Simulation summary

DFT (PBEsol) run on hexagonal LaGa₂ [P6/mmm, #191] finished: theoretical band-gap energy = 0.0 eV; vs experimental value: band gap 0 eV (a metal, no gap)
HSE06 hybrid DFT run on hexagonal ScAl₃C₃ [P6₃/mmc, #194] finished: theoretical band-gap energy = 0.7 eV
HSE06 hybrid DFT run on tetragonal ordered Sr₀.₅Ca₀.₅MgSi [P4mm, #99] finished: theoretical band-gap energy = 0.2 eV
GW (G0W0 from r2SCAN) run on tetragonal Li₃NbO₄ (lithium orthoniobate) [I-42m, #121], start: r²SCAN finished: theoretical band-gap energy = 8.0 eV